First-principles data

HSE06@PBE run on 3C-SiC [F-43m], at 2 GPa finished: theoretical band gap = 2.25 eV; vs experiment: SiC (3C, F-43m) at ambient pressure: band gap 2.2 eV (bulk)
RPBE run on antiperovskite La3AlN [Pm-3m] finished: theoretical band gap = 0.00 eV
HSE06@PBE run on Ca2PCl [R-3m] finished: theoretical smallest direct gap = 2.605 eV
DFT (PBEsol) run on SrGa2 [P6/mmm] finished: resistivity times mean free path, ρλ (in the basal plane) = 16.29 10⁻¹⁶ Ω m², resistivity times mean free path, ρλ (along c) = 33.29 10⁻¹⁶ Ω m²